Calculated properties

| formula | symmetry | case | theory | remark | result | expt. |
|---|---|---|---|---|---|---|
| Si2Y3 | P4/mbm, #127 | - | MS-PBEl | doubtful: it includes the strain energy of another functional's geometry | formation energy from the elements -0.72 eV per atom | - |
| CsIBr2 (cesium dibromoiodide) | R-3m, #166 | (11-20) facet, 12.8 Å thick film | HSE06 | - | surface energy γ 0.05 J m-2 | - |
| Co2Ni3Pd3 | Cm, #8 | Ag at the Pd position (Ag_{Pd}) (next to 2 Co, 5 Ni and 5 Pd), site fraction 1/9 | HSE06 | - | electronic density of states near the Fermi level (within about 0.4 eV) 0.280 states/eV per atom; degree of spin polarisation around EF -25.01 %; net magnetic moment of the simulation cell (spin only) 23.99 Bohr magnetons; largest local spin magnetic moment μ_spin 2.313 Bohr magnetons | - |
| Se2Te | - | Bi at the Te position (Bi_{Te}) in a sheet, site fraction 1/12 | HSEsol | doubtful: the cells may differ in a second way, such as a distortion that only some of them made, so their differences needn't come from the stated change | E_vac − E_VBM 5.78 eV | - |
| NbS2Se2Sn | C2/m, #12 | 2D sheet, layer count 1 | LDA | doubtful: it includes the strain energy of another functional's geometry | formation energy from the elements -0.60 eV per atom | - |
| WC-type niobium mononitride | P-6m2, #187 | Pt at the Nb position (Pt_{Nb}), site fraction 1/18 | HSE06 | - | substitution energy E_sub 5.26 eV | - |
| Nb2FePd | P4/mmm | - | HISS | - | calculated bandgap 0.00 eV | - |
| MgSc5Cu3Ni3 | Imm2 | - | r²SCAN | - | formation energy from the elements -0.34 eV per atom | - |
| AgNi2Sn | Ama2, #40 | - | PBEsol | without LO-TO splitting | highest optical phonon frequency at Γ 230 cm^-1 | - |
| AsCuSe2 | Pnma, #62 | 2D sheet, 2-layer | r²SCAN+D3(BJ) | - | E_vac − E_VBM 4.63 eV | - |
| t-hafnium dioxide | - | - | PBEsol | - | calculated largest energy gap near the Fermi level 4.570 eV; calculated energy gap between occupied and unoccupied states 4.570 eV | HfO2 (phase not stated): band gap 6.0 eV (gate oxide) |
| Ca2O8Zr3 (100) | C2/m, #12 | 10.5 Å thick film | HSE06 | - | calculated bandgap 4.62 eV | - |
| AgPt9Ta2 | P4/mmm, #123 | neutral Pt vacancy (V_{Pt}) (site 3 of 4), 24-site supercell, all Δμ = 0 relative to the elemental phases | r²SCAN-L | doubtful: it includes the strain energy of another functional's geometry | energy of formation 1.54 eV | - |
| As2Cs2In2O | C2/m, #12 | Se at the As position (Se_{As}), site fraction 1/8 | PBEsol | doubtful: the k-mesh, or the interpolation on it, may be too coarse | substitution energy E_sub -0.52 eV | - |
| FeMn12NiPd2 | Amm2, #38 | - | r²SCAN | - | magnetic moment per atom 2.79 Bohr magnetons per atom | - |
| FeGe3Mn4 | P-31m, #162 | neutral native Mn interstitial (Mn_{i}), 32-site supercell, all Δμ = 0 relative to the elemental phases | PBEsol | doubtful | energy of formation 0.34 eV | - |